DFT results

Crystal, Symmetry, System, Functional, Remark, Result
ordered PbSi₀.₅Ge₁.₅, No. 8, +1.2% [001] uniaxial strain, PBEsol, -, "density of states within about 0.2 eV of the Fermi level 0.109 states/eV per atom; energy relative to the unstrained cell 0.598 meV/atom; uniaxial stress, positive in tension 0.597 GPa"
NaLiNbO₂, No. 156, -, PBEsol, -, density of states within about 0.2 eV of the Fermi level 0.340 states/eV per atom
Cu2Mn2AsSb, P4mm, -, PBEsol, not the ground state, density of states within about 0.2 eV of the Fermi level 0.622 states/eV per atom; spin polarisation near the Fermi level -39.26 %; largest spin moment on one atom 3.528 μB
CsI₃, No. 139, -, PBE+D3(BJ), doubtful, density of states within about 0.2 eV of the Fermi level 1.175 states/eV per atom